Computed values

clean Si(001)-(2×1) surface, εxx = εyy = +1.5%, reaction N (adatom) + Si (top layer) → N (top layer) + Si (adatom) (an adatom's exchange into the top layer), 2.44 nm² surface cell by r2SCAN+rVV10 -> ZPE contribution to the reaction energy ΔE -0.03 eV